DFT results

Q: What does optB86b-vdW on r2SCAN geometries give for vanadium diffusion by exchange with a vacancy in Ti2AlN (space group P63/mmc) (on Al's site, paired with a vacancy of Al)?
A: The magnetic moment of V in the lowest-energy state is 0.48 μB.